Computed values

## CuCl + PH3 dissociation channel of the isolated CuCl(PH3) molecule
ωB97M-V//ωB97X-D3(BJ) results
remark: not checked against measurements
bond dissociation energy at 0 K: 1.64 eV

## reaction SnH2(AsH3)(g) → SnH(AsH3)(g) + H(g)
ωB97M-V//ωB97X-D3(BJ) results
remark: not checked against measurements
bond dissociation energy at 0 K: 2.70 eV

## the gas-phase dissociation MoOCl → MoO + Cl
PBE0-D3(BJ)//ωB97X-D3(BJ) results
remark: not checked against measurements
bond dissociation energy at 0 K: 4.66 eV

## gas-phase dissociation Mg(thd)2 → Mg(thd) + thd, thd: 2,2,6,6-tetramethyl-3,5-heptanedionato
ωB97M-V//ωB97X-D3(BJ) results
remark: not checked against measurements
bond dissociation energy at 0 K: 5.61 eV